DFT results

When AgLiO₄Sr₂ (space group P4/mmm) is calculated with SG4, the Hill-averaged shear modulus G_H is 50.15 GPa, the isotropic Young's modulus in the Voigt–Reuss–Hill (VRH) scheme is 127.5 GPa, the elastic constant C11 is 233.4 GPa, the elastic constant C12 is 48.07 GPa and the elastic constant C13 is 31.33 GPa.
We ran MACE-MPA-0 (machine-learned potential) on BaPd₂Sn₂ (space group C2/m) and found that its Hill-averaged shear modulus G_H is 16.54 GPa, its isotropic Young's modulus in the Voigt–Reuss–Hill (VRH) scheme is 44.79 GPa, its isotropic Poisson ratio (VRH) is 0.354, its longitudinal wave velocity of the polycrystalline aggregate is 3.131 km/s, its polycrystalline shear wave velocity is 1.490 km/s and its Debye temperature from elastic constants is 168.0 K.
We ran PET-OMAD-S (machine-learned potential) on CsIn₂RbSe₄ (space group P6̄m2) and found that its Hill-averaged shear modulus G_H is 17.59 GPa, its isotropic Young's modulus in the Voigt–Reuss–Hill (VRH) scheme is 45.76 GPa, its elastic constant C11 is 59.31 GPa, its elastic constant C12 is 30.76 GPa, its elastic constant C13 is 23.34 GPa and its elastic constant C33 is 71.76 GPa.
We ran PET-MAD-S 1.6 (machine-learned potential) on InLaSi₂ (space group P3̄m1) and found that its Hill-averaged shear modulus G_H is 29.71 GPa, its isotropic Young's modulus in the Voigt–Reuss–Hill (VRH) scheme is 77.11 GPa, its elastic constant C11 is 109.9 GPa, its elastic constant C12 is 43.15 GPa, its elastic constant C13 is 44.76 GPa and its elastic constant C33 is 89.39 GPa.
We ran PET-MAD-S 1.6 (machine-learned potential) on O₁₂Sc₂WY₄ (space group P1) and found that its Hill-averaged shear modulus G_H is 69.86 GPa, its isotropic Young's modulus in the Voigt–Reuss–Hill (VRH) scheme is 181.5 GPa, its max. Γ phonon freq. (computed cell) is 806.5 1/cm, its energy relative to the composition-weighted average of Sc₆WO₁₂ and Y₆WO₁₂ in their R3̄ forms is 8.970 meV per atom, its isotropic Poisson ratio (VRH) is 0.299 and its longitudinal wave velocity of the polycrystalline aggregate is 6.593 km/s.
We ran MACE-MPA-0 (machine-learned potential) on Sn2Ge4Se2Te3S (space group Cm) and found that its Hill-averaged shear modulus G_H is 13.40 GPa, its isotropic Young's modulus in the Voigt–Reuss–Hill (VRH) scheme is 35.09 GPa, its max. Γ phonon freq. (computed cell) is 220.4 1/cm, its isotropic Poisson ratio (VRH) is 0.309, its longitudinal wave velocity of the polycrystalline aggregate is 2.959 km/s and its polycrystalline shear wave velocity is 1.556 km/s.
We ran EAM (force field) on AgPtPd2 (space group P4/mmm) and found that its Hill-averaged shear modulus G_H is 53.59 GPa, its isotropic Young's modulus in the Voigt–Reuss–Hill (VRH) scheme is 146.4 GPa, its elastic constant C11 is 222.4 GPa, its elastic constant C12 is 157.7 GPa, its elastic constant C13 is 163.3 GPa and its elastic constant C33 is 233.7 GPa.
When hR24-tungsten triboride is calculated with PET-OMAD-S (machine-learned potential), the Hill-averaged shear modulus G_H is 200.0 GPa, the isotropic Young's modulus in the Voigt–Reuss–Hill (VRH) scheme is 480.3 GPa, the elastic constant C11 is 564.7 GPa, the elastic constant C12 is 97.38 GPa, the elastic constant C13 is 177.9 GPa and the elastic constant C33 is 387.4 GPa.
When HgMgTe₂ (space group P4̄m2) is calculated with PET-OMAD-S (machine-learned potential), the Hill-averaged shear modulus G_H is 8.53 GPa, the isotropic Young's modulus in the Voigt–Reuss–Hill (VRH) scheme is 23.76 GPa, the max. Γ phonon freq. (computed cell) is 244.9 1/cm, the energy relative to the composition-weighted average of HgTe and MgTe in their F4̄3m forms is 13.63 meV per atom, the isotropic Poisson ratio (VRH) is 0.392 and the longitudinal wave velocity of the polycrystalline aggregate is 2.859 km/s.
When N₄NbVZr₂ (space group P3m1) is calculated with DFT (PBEsol), the Hill-averaged shear modulus G_H is 144.4 GPa, the isotropic Young's modulus in the Voigt–Reuss–Hill (VRH) scheme is 371.6 GPa, the elastic constant C11 is 508.1 GPa, the elastic constant C12 is 151.3 GPa, the elastic constant C13 is 184.4 GPa and the elastic constant C33 is 566.0 GPa.
We ran PET-OMAD-S+D3(BJ) (machine-learned potential) on CdO₆STi (space group P312) and found that its Hill-averaged shear modulus G_H is 57.16 GPa, its isotropic Young's modulus in the Voigt–Reuss–Hill (VRH) scheme is 151.8 GPa, its elastic constant C11 is 306.0 GPa, its elastic constant C12 is 171.8 GPa, its elastic constant C13 is 72.21 GPa and its elastic constant C33 is 177.6 GPa.
When Ga3Al2Bi2Sb3 (space group C2) is calculated with PET-OMat-S (machine-learned potential), the Hill-averaged shear modulus G_H is 25.77 GPa, the isotropic Young's modulus in the Voigt–Reuss–Hill (VRH) scheme is 63.90 GPa, the max. Γ phonon freq. (computed cell) is 290.4 1/cm, the energy relative to the composition-weighted average of Ga₃Al₂Sb₅ and Ga₃Al₂Bi₅ in their C2 forms is 5.481 meV per atom, the isotropic Poisson ratio (VRH) is 0.240 and the longitudinal wave velocity of the polycrystalline aggregate is 3.693 km/s.
When Ga3AlBi3As (space group Pm) is calculated with MACE-MPA-0 (machine-learned potential), the Hill-averaged shear modulus G_H is 17.51 GPa, the isotropic Young's modulus in the Voigt–Reuss–Hill (VRH) scheme is 46.52 GPa, the isotropic Poisson ratio (VRH) is 0.329, the longitudinal wave velocity of the polycrystalline aggregate is 3.283 km/s, the polycrystalline shear wave velocity is 1.659 km/s and the Debye temperature from elastic constants is 177.0 K.
We ran PET-OMAD-S (machine-learned potential) on Al₄N₃P (space group Cm) and found that its Hill-averaged shear modulus G_H is 69.49 GPa, its isotropic Young's modulus in the Voigt–Reuss–Hill (VRH) scheme is 180.5 GPa, its isotropic Poisson ratio (VRH) is 0.298, its empirical-model Hv is 10.49 GPa, its longitudinal wave velocity of the polycrystalline aggregate is 9.020 km/s and its polycrystalline shear wave velocity is 4.834 km/s.
When Ba₂NPSr (space group P4/mmm) is calculated with DFT (PBEsol), the Hill-averaged shear modulus G_H is 30.13 GPa, the isotropic Young's modulus in the Voigt–Reuss–Hill (VRH) scheme is 74.16 GPa, the elastic constant C11 is 91.94 GPa, the elastic constant C12 is 23.21 GPa, the elastic constant C13 is 18.53 GPa and the elastic constant C33 is 109.0 GPa.
We ran PET-OMat-S (machine-learned potential) on CuGa₂LiSe₄ (space group I4̄2m) and found that its Hill-averaged shear modulus G_H is 23.43 GPa, its isotropic Young's modulus in the Voigt–Reuss–Hill (VRH) scheme is 60.54 GPa, its elastic constant C11 is 68.10 GPa, its elastic constant C12 is 41.06 GPa, its elastic constant C13 is 36.83 GPa and its elastic constant C33 is 70.51 GPa.
When BaF₄Pb (space group P4/mmm) is calculated with SevenNet-l3i5 (machine-learned potential), the Hill-averaged shear modulus G_H is 23.81 GPa, the isotropic Young's modulus in the Voigt–Reuss–Hill (VRH) scheme is 63.29 GPa, the elastic constant C11 is 93.80 GPa, the elastic constant C12 is 46.02 GPa, the elastic constant C13 is 44.00 GPa and the elastic constant C33 is 100.1 GPa.
When Al₄InN₅ (space group R3m) is calculated with PET-OMat-S (machine-learned potential), the Hill-averaged shear modulus G_H is 105.8 GPa, the isotropic Young's modulus in the Voigt–Reuss–Hill (VRH) scheme is 263.5 GPa, the elastic constant C11 is 330.7 GPa, the elastic constant C12 is 99.39 GPa, the elastic constant C13 is 73.56 GPa and the elastic constant C33 is 399.6 GPa.
We ran PET-OMat-S (machine-learned potential) on Zn5S4Se (space group Imm2) and found that its Hill-averaged shear modulus G_H is 32.80 GPa, its isotropic Young's modulus in the Voigt–Reuss–Hill (VRH) scheme is 84.51 GPa, its isotropic Poisson ratio (VRH) is 0.288, its longitudinal wave velocity of the polycrystalline aggregate is 5.090 km/s, its polycrystalline shear wave velocity is 2.777 km/s and its Debye temperature from elastic constants is 335.0 K.
When NaLiSrBr4 (space group Cm) is calculated with PET-OMAD-S (machine-learned potential), the Hill-averaged shear modulus G_H is 4.82 GPa, the isotropic Young's modulus in the Voigt–Reuss–Hill (VRH) scheme is 12.66 GPa, the max. Γ phonon freq. (computed cell) is 289.4 1/cm, the isotropic Poisson ratio (VRH) is 0.314, the longitudinal wave velocity of the polycrystalline aggregate is 2.291 km/s and the polycrystalline shear wave velocity is 1.192 km/s.
We ran PET-OMAD-S (machine-learned potential) on FeMn (space group P4/mmm) and found that its Hill-averaged shear modulus G_H is 154.7 GPa, its isotropic Young's modulus in the Voigt–Reuss–Hill (VRH) scheme is 391.8 GPa, its max. Γ phonon freq. (computed cell) is 219.5 1/cm, its ΔE_mix vs. Fm3̄m Fe and Fm3̄m Mn is -35.89 meV per atom, its isotropic Poisson ratio (VRH) is 0.266 and its longitudinal wave velocity of the polycrystalline aggregate is 7.296 km/s.
We ran PET-OMAD-S+D3(BJ) (machine-learned potential) on BaBr₆KRbSr (space group R3) and found that its Hill-averaged shear modulus G_H is 8.65 GPa, its isotropic Young's modulus in the Voigt–Reuss–Hill (VRH) scheme is 22.52 GPa, its elastic constant C11 is 32.28 GPa, its elastic constant C12 is 21.69 GPa, its elastic constant C13 is 11.10 GPa and its elastic constant C33 is 24.12 GPa.
When Au₂MgSnZn (space group P3m1) is calculated with DFT (PBEsol), the Hill-averaged shear modulus G_H is 20.51 GPa, the isotropic Young's modulus in the Voigt–Reuss–Hill (VRH) scheme is 56.80 GPa, the elastic constant C11 is 117.2 GPa, the elastic constant C12 is 65.71 GPa, the elastic constant C13 is 58.03 GPa and the elastic constant C33 is 140.6 GPa.
When GeInNaO₄ (space group I4̄) is calculated with SevenNet-l3i5 (machine-learned potential), the Hill-averaged shear modulus G_H is 17.37 GPa, the isotropic Young's modulus in the Voigt–Reuss–Hill (VRH) scheme is 45.82 GPa, the elastic constant C11 is 58.80 GPa, the elastic constant C12 is 30.46 GPa, the elastic constant C13 is 36.75 GPa and the elastic constant C33 is 54.26 GPa.
We ran hybrid DFT (HSE06) on Ba₂FeO₃ (space group Immm) (remark: doubtful) and found that its Hill-averaged shear modulus G_H is 39.38 GPa, its isotropic Young's modulus in the Voigt–Reuss–Hill (VRH) scheme is 102.8 GPa, its isotropic Poisson ratio (VRH) is 0.306, its longitudinal wave velocity of the polycrystalline aggregate is 4.847 km/s, its polycrystalline shear wave velocity is 2.563 km/s and its Debye temperature from elastic constants is 328.7 K.
When α-AsRh₂ is calculated with PET-OMAD-S (machine-learned potential), the Hill-averaged shear modulus G_H is 68.51 GPa, the isotropic Young's modulus in the Voigt–Reuss–Hill (VRH) scheme is 183.7 GPa, the elastic constant C11 is 338.3 GPa, the elastic constant C12 is 118.8 GPa, the elastic constant C44 is 49.48 GPa and the isotropic Poisson ratio (VRH) is 0.341.
We ran MACE-MPA-0 (machine-learned potential) on Pd3InSnBi (space group R3) and found that its Hill-averaged shear modulus G_H is 8.53 GPa, its isotropic Young's modulus in the Voigt–Reuss–Hill (VRH) scheme is 24.58 GPa, its elastic constant C11 is 72.50 GPa, its elastic constant C12 is 65.23 GPa, its elastic constant C13 is 82.30 GPa and its elastic constant C33 is 111.0 GPa.
When Al₂In₃NP₄ (space group Imm2) is calculated with SevenNet-l3i5 (machine-learned potential), the Hill-averaged shear modulus G_H is 33.59 GPa, the isotropic Young's modulus in the Voigt–Reuss–Hill (VRH) scheme is 86.51 GPa, the isotropic Poisson ratio (VRH) is 0.288, the empirical-model Hv is 5.073 GPa, the longitudinal wave velocity of the polycrystalline aggregate is 5.209 km/s and the polycrystalline shear wave velocity is 2.845 km/s.
We ran MACE-MPA-0 (machine-learned potential) on AgAuCoIn₂ (space group P3m1) and found that its Hill-averaged shear modulus G_H is 25.30 GPa, its isotropic Young's modulus in the Voigt–Reuss–Hill (VRH) scheme is 68.43 GPa, its elastic constant C11 is 109.9 GPa, its elastic constant C12 is 69.71 GPa, its elastic constant C13 is 48.96 GPa and its elastic constant C33 is 141.1 GPa.
When AlMg₄ (space group Immm) is calculated with SevenNet-l3i5 (machine-learned potential), the Hill-averaged shear modulus G_H is 9.19 GPa, the isotropic Young's modulus in the Voigt–Reuss–Hill (VRH) scheme is 25.63 GPa, the isotropic Poisson ratio (VRH) is 0.395, the longitudinal wave velocity of the polycrystalline aggregate is 5.245 km/s, the polycrystalline shear wave velocity is 2.185 km/s and the Debye temperature from elastic constants is 264.9 K.
We ran PET-OMat-S (machine-learned potential) on BeBi₂K₄ (space group R3̄m) and found that its Hill-averaged shear modulus G_H is 3.63 GPa, its isotropic Young's modulus in the Voigt–Reuss–Hill (VRH) scheme is 9.88 GPa, its elastic constant C11 is 20.91 GPa, its elastic constant C12 is 7.64 GPa, its elastic constant C13 is 4.90 GPa and its elastic constant C33 is 28.77 GPa.
We ran DFT (PBEsol) on Cs2ZnF4 (space group I4/mmm) and found that its Hill-averaged shear modulus G_H is 14.46 GPa, its isotropic Young's modulus in the Voigt–Reuss–Hill (VRH) scheme is 37.90 GPa, its elastic constant C11 is 59.89 GPa, its elastic constant C12 is 25.90 GPa and its elastic constant C13 is 20.64 GPa.